| crystal | space group | case | theory | remark | result |
|---|---|---|---|---|---|
| Mo3Al8 | C2/m | lead dopant on an aluminum site (PbAl) (site 4 of 4), 1 in 24 | LDA | - | density of electronic states g(E) within roughly 0.4 eV on either side of the Fermi level 0.224 states/eV per atom |
| Y3Zn2Si4(001) surface | C2/m | 15.7 Å film | vdW-DF2 | - | density of electronic states g(E) within roughly 0.2 eV on either side of the Fermi level 0.373 states/eV per atom |
| LaYCu2Si2(11-20) surface | P-3m1 | 4.1 Å film | r2SCAN+D3(BJ)-ATM | doubtful: the cells may differ in a second way, such as a distortion that only some of them made, so their differences needn't come from the stated change | density of electronic states g(E) within roughly 0.2 eV on either side of the Fermi level 0.479 states/eV per atom |
| Mn2FePtNi2 | P4mm | (110) surface, 5.8 Å film | PET-OMat-S (machine-learned potential) | - | surface energy 1.94 J m⁻² |